{"formula": "α-cristobalite SiO2(101) with a single-silanol density of 4.9 nm⁻²", "case": "band of the symmetric Hf-O stretch of O bonded to C and Hf (mixed with the O-C stretch of CH3 bonded to O; one mode per cell) at the reacting site before the step O-Hf(OMe)3* + H2O → O-Hf(OH)(OMe)2* + MeOH (earlier: Hf(OMe)4 monomer binds at O-H and loses OMe as MeOH), supercell cross-section 1.6 nm²", "xc": "r²SCAN+rVV10", "remark": "less sure, as it couples to atoms that were held", "relative contribution of the named vibration to the band [%]": 78}